DFT results

## P21/c monoclinic phase of Hf<sub>0.5</sub>Zr<sub>0.5</sub>O<sub>2</sub> with Y dopants at 6.25% of cation sites and charge-neutralizing O vacancies at 1.56% of sites, clamped to the polar phase's (001) plane at -2% biaxial strain, in its own lowest orientation, one quasi-random Hf15Zr15Y2O63 cell
DFT-LDA results
remark: not checked against measurements
calculated E<sub>g</sub> (counting any defect levels): 3.63 eV

## a-InGaZnO (In:Ga:Zn = 2:1:1), O atom (bonded to 1 In and 2 Ga; 2.89 Å from the defect) at an O vacancy (charge +2; the missing O was bonded to 3 In and 1 Zn; nearest metals In at 2.2 Å, In at 2.2 Å, In at 2.4 Å, Zn at 2.9 Å and In at 3.6 Å)
HSE06 on r²SCAN geometries results
remark: such values missed their lab check; a learned potential made the glass; includes a lasting rearrangement of the glass
¹⁷O QCC (C_Q): 5.06 MHz

## reaction SiH2I2* → SiHI2* + H* on Si-terminated ZrSi2(021) (axes c < a < b)
RPBE//rev-vdW-DF2 results
remark: not checked against measurements
reaction energy E<sub>rxn</sub>, non-interacting separate adsorbates: -1.29 eV

## a-InGaZnO (In:Ga:Zn = 1:1:2), Zn atom (bonded to 4 O; 3.79 Å from the defect) at an O vacancy holding one H (charge +1; as H on metal; the missing O was bonded to 1 In, 1 Ga and 2 Zn; nearest metals Zn at 1.9 Å, Ga at 1.9 Å, In at 2.2 Å, Zn at 2.4 Å and In at 3.4 Å)
HSE06 on r²SCAN geometries results
remark: such values missed their lab check; a learned potential made the glass
⁶⁷Zn quadrupole coupling constant (C_Q): 36.0 MHz

## densified amorphous SiO<sub>2</sub> network, reaction Si-O + HF → Si-F + H-O of one molecule with one Si-O bond, at one 1.65 Å bond picked for a low transition state, with the attacked Si bonded to 4 O, and the leaving O to 2 Si at an angle of 124° to the bond
PBE0-D3(BJ) on r²SCAN+rVV10 geometries results
remark: not checked against measurements; the glass is a bond-switching model
energy of the molecular precursor state relative to the gas-phase molecule plus the empty glass: 0.09 eV

## wurtzite AlN [P63mc], O on N's site, charge +1, no free-carrier scattering, 1e20 defects/cm³, 300 K, relaxation-time approximation
HSE06 (partly with r²SCAN force constants) + T-matrix and Boltzmann transport results
remark: the same calculation in r2SCAN missed its lab check on dopants that give free carriers; the defect's scattering is probably a little low
frequency below which phonons contribute 50% of κ<sub>L</sub>: 4.7 THz
Λ<sub>ph</sub> at 50% cumulative κ<sub>ph</sub>: 360 nm

## clean W(110), MoCl5 adsorbed on a full inhibitor layer of trimethoxy(propyl)silane (bound by Si(nPr)(OMe)3 → SiC5H13O2* + CH2O* + ½ H2; 2.0 per nm²), less one molecule per cell,, 1.48 nm² cell
rev-vdW-DF2//r²SCAN+rVV10 results
remark: not checked against measurements; its electronic state is in doubt; the reference layer relaxed to a lower form
molecular adsorption energy (negative if bound): -6.25 eV

## tungstenite (WS<sub>2</sub>) [P6<sub>3</sub>/mmc, no. 194], H interstitial defect complexed with a H interstitial defect, 2H polytype, at the measured lattice, charge 0, C2h symmetry, local vibrational mode: the 2nd highest of 5, mainly a rattling of the whole H2 molecule
RPBE results
harmonic frequency: 718 cm-1